Computed values

compound & symmetry & system & method & theoretical Eg [eV] \\
\hline
cubic TiNiSb & F-43m, No. 216 & (1 1 0) facet, 8.3 Å film & HISS & 0.0 \\
tetragonal Ru₂NiCu & P4/mmm, No. 123 & (1 1 0) facet, 9.0 Å film & hybrid DFT (HSE06) & 0.0 \\